Calculated properties

formula & symmetry & functional & formation energy [eV atom⁻¹] \\
\hline
Cs$_2$MgI$_3$Br & Immm & r²SCAN+rVV10 & -1.65 \\
Li$_2$Zr(PO$_4$)$_2$ & P$\bar{3}$ & r2SCAN & -2.78 \\